Formula	Symmetry	Case	Theory	Remark	Relative energy E_rel (reference: P-3m1 structure) [meV atom⁻¹]
hexagonal nickel(II) sulfide	-	initialized in the P63mc phase	RPBE	doubtful: it includes the strain energy of another functional's geometry	-0.02
SnSi2	Fm-3m, no. 225	-	DFT (r2SCAN)	doubtful: it includes the strain energy of another functional's geometry	687.3
MgHg2N2	I4/mcm, no. 140	-	PET-OMat-S (machine-learned potential)	-	570.6
wurtzite Si0.5Ge0.5	P63mc, no. 186	-	DFT (r2SCAN)	doubtful: it includes the strain energy of another functional's geometry	1.49
BiSe	P63/mmc	-	DFT (PBEsol)	doubtful: it includes the strain energy of another functional's geometry	155.3
SiSn	P63mc	-	GFN1-xTB (tight binding)	-	119.0